DFT results

DFT-r2SCAN run on tetragonal CuBO2 [I-42d] finished: Cu 3d orbital occupancy per atom = 9.9, Cu 3d-band center vs. VBM (occupied states) = -0.99 eV, B 2p orbital occupancy per atom = 1.1, B 2p-band center vs. VBM (occupied states) = -9.09 eV, O 2p orbital occupancy per atom = 4.8, O 2p-band center vs. VBM (occupied states) = -6.55 eV
DFT-r2SCAN run on tetragonal La2YPt4Ga3 [P-4m2] finished: La 5d orbital occupancy per atom = 2.0, occupied La 5d band center relative to the Fermi level = -2.66 eV, La 4f orbital occupancy per atom = 0.2, occupied La 4f band center relative to the Fermi level = -2.20 eV, Y 4d orbital occupancy per atom = 2.1, occupied Y 4d band center relative to the Fermi level = -2.69 eV